With PBEsol, we obtain for SrBaLi2H6 (P4/mmm, no. 123) a conduction-band effective mass of 0.37 m0.
Calculations on Ba2CaIrO6 (Fm-3m) with LAK (remark: not the ground state) yield a maximum local spin moment of 1.748 Bohr magnetons.